[r2SCAN+rVV10] a-SiO2 with F at an areal density of 4.1 × 10¹⁴ cm⁻², etch step (*O)SiF3 + HF(g) + NH3(g) → *OH + NH3(g) + SiF4(g) (HF breaking the last Si-O back bond, with NH3 as the proton's relay; once the site has reacted with 1 HF), at the Si that starts bonded to F at 1.56, F at 1.57, F at 1.57 and O at 1.61 Å, whose 1.61 Å bond breaks, 1.45 nm² cell (remark: one patch of a glass that a learned potential made; one site of one small amorphous model; the saddle covers only a later part of the step; the surface is metastable, as it has a lower form): vibrational zero-point correction to the saddle-point energy relative to the infinitely separated reactants = 0.18 eV